First-principles data

r2SCAN+U run on Cs2Mo3O10 (C2/c) finished: mean atomic volume = 20 A^3/atom
DFT-r2SCAN run on Co3Mn5 (P4/mmm) finished: energy released on N2 uptake = 2.01 eV per molecule, N2 uptake by weight in the first reaction step = 7.2 %
DFT-r2SCAN run on Ga11Co4Mn9 (C2/m) finished: calculated energy band gap = 0.0 eV
diffusion Monte Carlo on cohesion (with LDA's fixed nodes, against r2SCAN) run on yttrium borate (Cmcm) finished: change in cohesive energy on going from DFT to diffusion QMC = 0.04 eV per atom
DFT-r2SCAN run on rock-salt lead polonide finished: G = 24 GPa, Young's modulus = 60 GPa
DFT-HSE06 run on cubic spinel cobalt ferrite finished: ΔH_f = -1.7 eV per atom; vs lab value: formation enthalpy = -1088.7 kJ/mol (cubic, 298 K)
DFT-HSE06 run on Bi2Pb2Po2S3 (P-3m1) finished: calculated energy band gap = 0.6 eV
DFT-r2SCAN run on Al2RuMn (P4/mmm) finished: net magnetic moment μ = 0.0 Bohr magnetons per atom
r2SCAN+U run on MnMg2F6 (P4_2/mnm) finished: ΔH_f = -3.5 eV per atom
DFT-r2SCAN run on Cr5GeB2 (I4/mcm) finished: mean atomic volume = 11 A^3/atom
DFT-r2SCAN run on CrB-type NiHf finished: theoretical density = 12.32 g cm⁻³, energy above the lowest-energy combination of other phases = -75 meV/atom, atomization energy per atom = 6.01 eV per atom, density of states at the Fermi level = 0.56 per eV per atom
DFT-r2SCAN run on CoMo3B3 (Cmcm) finished: net magnetic moment μ = 0.0 Bohr magnetons per atom